{"formula": "Si2N2O", "sg": "Cmc21", "case": "B on Si's site next to N on O's site, charge -1, spin 1/2, about C1 symmetry, nucleus: B with 4 N at 1.51 to 1.60 Å, part of the defect, 1.51 Å from the atom with the most spin", "xc": "hybrid DFT (HSE06)", "remark": "in a test radical the isotropic part was over 25% off the all-electron value", "principal ¹¹B hyperfine value (smallest in size) [MHz]": -17.0, "principal ¹¹B hyperfine value (middle in size) [MHz]": -25.4, "principal ¹¹B hyperfine value (largest in size) [MHz]": -26.8, "core-polarization part of the isotropic ¹¹B hyperfine coupling [MHz]": 2.52}
{"formula": "Cu monomer at a close-packed step on V(110)", "xc": "transition-state theory on RPBE with PBEsol's prefactor", "remark": "the same calculation in r2SCAN+rVV10 missed its lab check on barriers; the program warned about an electronic state", "rate per path of descending the step by a hop (25 °C) [s⁻¹]": 16, "rate per path of descending the step by a hop (100 °C) [s⁻¹]": 2700, "rate per path of descending the step by a hop (250 °C) [s⁻¹]": 960000, "rate per path of descending the step by a hop (400 °C) [s⁻¹]": 2.5e+07}
{"formula": "cluster of 6 Mg atoms on Mo(110)", "case": "most stable structure located, not reacted with the substrate", "xc": "RPBE", "remark": "the same calculation in r2SCAN+rVV10 missed its lab check; a larger cell may hold a lower, longer shape", "binding energy per atom against isolated adatoms (positive if bound) [eV]": 0.13, "energy to detach one atom as an isolated adatom [eV]": 0.21, "energy per atom relative to the bulk metal [eV]": -0.49, "binding energy per atom against free atoms (positive if bound) [eV]": 1.83, "energy to split into adsorbed clusters of 4 and 2 atoms [eV]": 0.33, "energy to split into adsorbed clusters of 3 and 3 atoms [eV]": 0.32}
{"formula": "aluminum nitride", "case": "V_{Al}-C_{N} complex, spin-polarized, total moment 1 μB at charge state +1 and 0 μB at charge state 0, not the lowest-energy structure but a metastable one at charge state +1", "xc": "DD-r2SCAN", "remark": "it has rearranged away from the named sites; one charge is never the lowest (negative U); the same atoms are lower as another defect; the carrier moves to other atoms on the way, and a lower barrier may exist; such barriers missed their lab check, and real ones can be far lower", "Marcus capture barrier (hole capture at charge 0) [eV]": 0.67}
{"formula": "2H-WSe2", "sg": "P63/mmc", "case": "Mo on W's site next to interstitial H, 2H polytype, at the measured lattice, charge +1, Cs symmetry, local vibrational mode: the highest of 3 found about its light atoms", "xc": "DFT-PBEsol", "harmonic wavenumber [cm-1]": 1357}
{"formula": "amorphous In-Ga-Zn-O (In:Ga:Zn = 3:2:1)", "case": "O atom (bonded to 2 In, 1 Ga and 1 Zn at 1.91 to 2.40 Å), pristine, quenched model 3", "xc": "LAK on r2SCAN geometries", "remark": "such values missed their lab check; a learned potential made the glass", "quadrupole coupling C_Q of ¹⁷O [MHz]": 4.12}
{"formula": "single interstitial W atom in a-Si2N2O", "case": "q = 0, average of the lowest-energy sites of the cells", "xc": "PBEsol on r2SCAN geometries", "remark": "not checked against measurements; a learned potential made the glass; the guest binds to a flaw of the glass in some cells", "solution energy (against bulk W) [eV]": 3.75, "solution energy (against a free W atom) [eV]": -5.39}
{"formula": "gas-phase dissociative electron attachment e⁻ + ScH(tBu)2 → ScH(tBu) + tBu⁻", "xc": "B2GP-PLYP-D3(BJ)//ωB97X-D3(BJ)", "remark": "not checked against measurements", "thermochemical threshold energy at 0 K [eV]": 2.80}
{"formula": "substitutional fluorine impurity (F_O) in an amorphous oxide of In and Zn in the atomic ratio 1:2", "case": "at an O site originally bonded to Zn at 1.95 Å, In at 2.15 Å, In at 2.23 Å, Zn at 2.46 Å, In at 2.48 Å", "xc": "DFT (r2SCAN)", "remark": "a learned potential made the glass; not checked against measurements; one site in one model; one of its charges may have a lower form; in a larger cell the conduction band may take its electrons", "transition level below conduction band (+1/-1) [eV]": -1.81}
{"formula": "non-crystalline In-Ga oxide of metal composition In:Ga = 2:1", "case": "O atom (neighbours Ga at 1.85 Å (which has 4 O), In at 2.19 Å (5 O), In at 2.20 Å (6 O), In at 2.39 Å (6 O); 2.52 Å from the defect) at an O vacancy (charge +2; the missing O was bonded to 3 In; nearest metals In at 1.8 Å, In at 2.1 Å, In at 2.5 Å, In at 3.3 Å and Ga at 3.3 Å)", "xc": "HSE06 on r2SCAN geometries", "remark": "such values missed their lab check; a learned potential made the glass; includes a lasting rearrangement of the glass; the sign means little, as η is near 1", "quadrupole coupling C_Q of ¹⁷O [MHz]": -2.88, "field-gradient asymmetry η": 0.91}
{"formula": "zinc oxide", "case": "S_{O}-S_{O} complex, charge +1, spin 1/2, about Cs symmetry, nucleus: S with 4 Zn at 2.27 to 2.34 Å, part of the defect and with the most spin, mean of 2 alike", "xc": "hybrid DFT (HSE06)", "remark": "this charge is never the stable one; the isotropic part lacks core polarization", "principal ³³S hyperfine value (smallest in size) [MHz]": -6.78, "principal ³³S hyperfine value (middle in size) [MHz]": -6.92, "principal ³³S hyperfine value (largest in size) [MHz]": 108}
{"formula": "α-cristobalite SiO2(101) surface with 4.9 single silanol groups per nm²", "case": "C atom (in C7H17HfN2O2; bonded to 3 H and N; one of 2 alike) of the adsorbed product of the step O-Hf(NEtMe)3* + HCOOH → O-Hf(NEtMe)2(O2CH)* + HNEtMe (earlier: Hf(NEtMe)4 binds at O-H and loses NEtMe as HNEtMe), adsorption density 0.61 nm⁻²", "xc": "r2SCAN on r2SCAN+rVV10 geometries", "remark": "the product may have lower forms", "Bader charge of C (ground state) [e]": 0.35, "Bader charge of C (with the core hole, counting its charge) [e]": -0.78, "adsorbate's gain of Bader electrons with the core hole (which overstates the charge transfer)": 0.09, "range of the initial-state C 1s shifts over the like atoms (highest less lowest) [eV]": 0.20}
{"formula": "the gas-phase abstraction SiCl(CH3)3 + CF3 → SiCl(CH2)(CH3)2 + CHF3", "xc": "ωB97X-D3(BJ)", "reaction entropy at 298 K and 1 bar [J/(mol K)]": 12.9, "zero-point contribution to the reaction enthalpy [kJ/mol]": -1.2}
{"formula": "h-boron nitride", "case": "Si_{B}-O_{N} complex, at the measured lattice, charge -1, spin 1/2, about C1 symmetry, nucleus: Si with 2 N at 1.76 to 1.78 Å, part of the defect and with the most spin", "xc": "hybrid DFT (HSE06)", "remark": "this charge is never the stable one; the isotropic part lacks core polarization", "isotropic ²⁹Si hyperfine coupling a [MHz]": -216, "axial ²⁹Si hyperfine coupling b (A∥ = a + 2b) [MHz]": -68.2}
{"formula": "4H-silicon carbide", "sg": "P63mc, no. 186", "case": "Ru_{Si}, 4H, Si(h) site, q = +1, S = 1/2, n_def = 1×10²⁰ cm⁻³, no phonon-carrier scattering", "xc": "PBEsol (partly with r2SCAN force constants) + T-matrix and Boltzmann transport", "remark": "the same calculation in r2SCAN missed its lab check on dopants that give free carriers; the defect's scattering is probably a little low; leaves out scattering by the defect's spin or reorientation; rough, as its electronic state depends on the k-points; the force constants are rough; sensitive to a small gap between the defect's levels", "mean phonon-defect scattering rate (2 THz) [ns⁻¹]": 1.1, "mean phonon-defect scattering rate (3 THz) [ns⁻¹]": 14, "mean phonon-defect scattering rate (4 THz) [ns⁻¹]": 400, "mean phonon-defect scattering rate (6 THz) [ns⁻¹]": 120, "mean phonon-defect scattering rate (8 THz) [ns⁻¹]": 82, "mean phonon-defect scattering rate (12 THz) [ns⁻¹]": 93}
{"formula": "reaction HfCp2N* + H* → HfCpN* + CpH* on Hf/N-terminated HfN(100)", "xc": "harmonic transition-state theory on rev-vdW-DF2", "remark": "this method missed its lab check on barriers; the saddle is only one stage's, and another may be higher; the barrier may be far too high, as the path may not begin at the reactant's lowest pose; DFT didn't follow the whole path", "log10 of the backward rate constant in s⁻¹ (300 °C, per site at unit coverages)": 0.9}
{"formula": "HBr* decomposition into Br* and H* on the Al-terminated (110) surface of D0₂₃-structured ZrAl3", "xc": "harmonic transition-state theory on RPBE//rev-vdW-DF2", "log10 of the forward rate constant in s⁻¹ (200 °C)": 12.0, "log10 of the forward rate constant in s⁻¹ (300 °C)": 12.1, "log10 of the forward rate constant in s⁻¹ (400 °C)": 12.1, "log10 of the backward rate constant in s⁻¹ (300 °C, per site at unit coverages)": -2.8, "log10 of the reaction probability per collision from the gas (300 °C)": -2.4}
{"formula": "hydroxylated hexagonal La2O3(0001) with a surface OH concentration of 10.0 × 10¹⁴ cm⁻²", "case": "surface O atom (bonded to 3 La, and to Al of the adsorbate; 0.7 Å below the adsorbate-free surface's top heavy atom) beside the adsorbed product of the step O-AlMe(OiPr)* + H2O → O-Al(OH)(OiPr)* + CH4 (earlier: AlMe2(OiPr) monomer binds at O-H and loses Me as CH4), adsorption density 0.83 nm⁻²", "xc": "r2SCAN ΔSCF on r2SCAN+rVV10 geometries", "remark": "its lab check passed, but had no case like this; one of several forms of this termination; the surface is metastable, as it has a lower form; the product may have lower forms; a little less sure, as it converged slowly", "core-level O 1s binding energy (from the vacuum level of the adsorbate-free surface, calibrated to one measured line) [eV]": 532.96}
{"formula": "reaction NH3* + I* → NH2* + HI* on the W(110) surface", "xc": "r2SCAN+rVV10//rev-vdW-DF2", "remark": "not checked against measurements", "reaction energy (each species adsorbed separately) [eV]": 1.65}
{"formula": "surface step Ir(acac)3* → Ir(CH3C(O)CC(CH3)O)(acac)2* + H* on a slab of Ir(211) carrying 1.1 preadsorbed acetylacetonate per nm²", "case": "1.82 nm² cell, acac: acetylacetonate", "xc": "harmonic transition-state theory on r2SCAN+rVV10//rev-vdW-DF2", "remark": "the same calculation in rev-vdW-DF2 missed its lab check on clean surfaces' barriers; any barrier to entering the layer is left out; may be too fast, as any rise to the separated fragments isn't counted", "log10 of the reaction probability per collision from the gas (300 °C, if the layer doesn't block it)": 0.0}
{"formula": "H in place of one Ru atom 0.8 Å below the stepped Ru(10-15) surface", "case": "H sits at the side of the vacancy, whose formation is included", "xc": "r2SCAN+rVV10 on rescaled rev-vdW-DF2 geometries", "remark": "the same calculation in rev-vdW-DF2 missed its lab check on pure metals; metastable, as the impurity lies lower away from the site", "substitution energy (H taken from gaseous ½ H2, Ru returned to solid Ru) [eV]": 1.05, "segregation energy (from the like site 3.9 Å deep, negative if this site is favored) [eV]": -1.48}
{"formula": "amorphous In-Zn oxide (In:Zn = 1:5)", "case": "O atom (of a hydroxyl; neighbours Zn at 1.96 Å (which has 3 O), Zn at 2.02 Å (4 O), Zn at 2.04 Å (4 O); H at 1.026 Å; 1.03 Å from the defect) at an O vacancy holding two H (charge +2; as one H on metal and a hydroxyl; the missing O was bonded to 4 Zn; nearest metals Zn at 1.7 Å, Zn at 2.0 Å, Zn at 2.2 Å, Zn at 2.6 Å and In at 3.1 Å)", "xc": "HSE06 on r2SCAN geometries", "remark": "such values missed their lab check; a learned potential made the glass; includes a lasting rearrangement of the glass", "quadrupole coupling C_Q of ¹⁷O [MHz]": 3.46, "field-gradient asymmetry η": 0.66}
{"formula": "non-crystalline In-Ga oxide of metal composition In:Ga = 3:1", "case": "In atom (bonded to 5 O; 3.76 Å from the defect) at interstitial H (charge -1; as H on metal; nearest metals In at 1.7 Å, In at 2.0 Å, In at 3.0 Å, In at 3.3 Å and In at 3.4 Å)", "xc": "HSE06 on r2SCAN geometries", "remark": "such values missed their lab check, which had only other elements; a learned potential made the glass; usually not the lowest form at this charge", "quadrupole coupling C_Q of ¹¹⁵In [MHz]": 212}
{"formula": "the reaction SiH3CH3* → SiH2CH3* + H* on Si-terminated tetragonal MoSi2(112) precovered with 5.6 I per nm²", "case": "1.24 nm² cell", "xc": "rev-vdW-DF2", "remark": "this method missed its lab check on clean surfaces' barriers; the barrier may be far too high, as the path may not begin at the reactant's lowest pose; the surface itself rearranges; the layer rearranges into a higher form than its reference, and a lower one may exist; the search may have missed a lower arrangement of the layer; it binds differently on the clean surface", "energy of the transition state less that on the clean surface, both relative to the gas [eV]": 0.71}